First-principles data

We ran DD-PBE0 on HSE06 geometries on B_i in m-hafnium oxide (charge -2, spin 1/2, about C1 symmetry, nucleus: Hf with 7 O at 2.12 to 2.34 Å and 1 B at 2.26 Å, 2.26 Å from the atom with the most spin) (remark: this charge is never the stable one) and found that its Voronoi atomic spin population ρ is 0.036 electrons.
When a nearest-neighbor V_C–V_C pair in 4H-silicon carbide (4H polytype, charge -1, spin 1/2, on the quasi-cubic site of C and the quasi-cubic site of C, about C1 symmetry, nucleus: Si with 3 C at 1.88 to 1.89 Å, with the most spin) is calculated with r2SCAN on HSE06 geometries, the Voronoi atomic spin population ρ is 0.375 electrons.
We ran r2SCAN on HSE06 geometries on a nearest-neighbor In_Si–O_i pair in silicon-I (charge 0, spin 1/2, about Cs symmetry, nucleus: Si with 4 Si at 2.35 to 2.36 Å, 7.47 Å from the atom with the most spin) and found that its Voronoi atomic spin population ρ is 0.031 electrons.
We ran DD-PBE0 on HSE06 geometries on Zn_Si in beta-silicon nitride [P63/m, No. 176] (charge 0, spin 1, about Cs symmetry, nucleus: Si with 4 N at 1.72 to 1.73 Å, 4.1 Å from the atom with the most spin, mean of 2 alike) and found that its Voronoi atomic spin population ρ is -0.002 electrons.
We ran DD-PBE0 on HSE06 geometries on a nearest-neighbor B_Si–Ge_Si pair in alpha-quartz silica [P3221, No. 154] (charge +1, spin 1, about C1 symmetry, nucleus: Si with 4 O at 1.59 to 1.69 Å, 1.69 Å from the atom with the most spin) (remark: HSE06, which gave the structure, may spread the hole too far) and found that its Voronoi atomic spin population ρ is -0.009 electrons.